First-principles data

HSE06 hybrid DFT run on CaRhCu4 (F-43m), neutral V_Rh center, 24-atom cell, from the pure elements (remark: doubtful: it includes the strain energy of another functional's geometry) finished: formation energy E_f = 1.0 eV
r2SCAN+rVV10 run on InAl2BAs4 (R3m), neutral V_B center, 32-atom cell, from the pure elements finished: formation energy E_f = -0.5 eV
MACE-MPA-0 (machine-learned potential) run on Ti2IrRhNi2Al2 (P-4m2), neutral V_Al center, 32-atom cell, from the pure elements finished: formation energy E_f = 2.8 eV
PET-OMat-S (machine-learned potential) run on MgCdZnO3 (C2/m), neutral Zn_Cd center, 36-atom cell, from the pure elements finished: formation energy E_f = -0.6 eV
HSE06 hybrid DFT run on BaLa2RuO6 (R-3), neutral Ba_La center, 40-atom cell, from the pure elements (remark: doubtful: it includes the strain energy of another functional's geometry) finished: formation energy E_f = 2.3 eV
DFT (PBEsol) run on MgZr3 (P4/mmm), neutral V_Zr center (next to 4 Mg and 8 Zr), 36-atom cell, Mg-rich finished: formation energy E_f = 1.9 eV
vdW-DF-cx run on ordered Sn0.0625Ge0.6875Si0.25 (P1), neutral V_Si center (site 1 of 4), 32-atom cell, from the pure elements (remark: doubtful: it includes the strain energy of another functional's geometry) finished: formation energy E_f = 2.3 eV
rVV10 run on Ta2ReS5Se (Cm), neutral S_Se center, 36-atom cell, from the pure elements finished: formation energy E_f = -0.6 eV
DFT (PBEsol) run on Sn3TeSe3 (P2_1/m), neutral Se_Te center, 28-atom cell, from the pure elements finished: formation energy E_f = -0.3 eV
r2SCAN meta-GGA run on Y2Ge3 (Immm), neutral Y_i center, 25-atom cell, Y-rich (remark: doubtful: it includes the strain energy of another functional's geometry) finished: formation energy E_f = 2.0 eV
r2SCAN+D4+SOC run on Ba4Zn4N (I4/mmm), neutral V_N center, 36-atom cell, from the pure elements finished: formation energy E_f = 1.4 eV
r2SCAN meta-GGA run on In6P4AsSb (C2), neutral V_P center (site 3 of 4), 36-atom cell, from the pure elements finished: formation energy E_f = 2.7 eV
DFT-LDA run on Ag2SnTe3 (Cc), neutral Sn_i center, 36-atom cell, from the pure elements (remark: doubtful: it includes the strain energy of another functional's geometry) finished: formation energy E_f = 0.5 eV
r2SCAN+rVV10 run on La3CrAlS7 (P6_3), neutral V_S center (site 3 of 3), 24-atom cell, from the pure elements (remark: doubtful: the cells may differ in a second way, such as a distortion that only some of them made, so their differences needn't come from the stated change) finished: formation energy E_f = 4.0 eV
N12 run on BaPtIrGe2 (I-4m2), neutral Ir_i center, 25-atom cell, from the pure elements (remark: doubtful: it includes the strain energy of another functional's geometry) finished: formation energy E_f = 1.7 eV
r2SCAN meta-GGA run on Pt2PdNi9 (P4/mmm), neutral V_Ni center (site 4 of 4), 48-atom cell, from the pure elements finished: formation energy E_f = 1.2 eV